Computed values

At the HSE level, a single H atom trapped in an O vacancy in amorphous InGaZnO4, cooled at 270 K/ps (remark: a learned potential made the glass; not checked against measurements; the RPA puts such levels lower in energy; leaves out sites that trap nothing; some of its traps are shallow in r2SCAN, and may ionise in a larger cell) shows a σ[ε(+1/-1)], site-to-site of 0.39 eV and a σ of ε(+1/-1) over sites, after any downhill hop at each charge of 0.34 eV.

At the r²SCAN level, one H substituting for O in amorphous In-Ga-Zn oxide (In:Ga:Zn = 1:4:1) (remark: a learned potential made the glass; not checked against measurements; the RPA puts such levels lower in energy; some of its traps are shallow in r2SCAN, and may ionise in a larger cell) shows a σ[ε(+1/-1)], site-to-site of 0.24 eV and a σ of ε(+1/-1) over sites, after any downhill hop at each charge of 0.23 eV.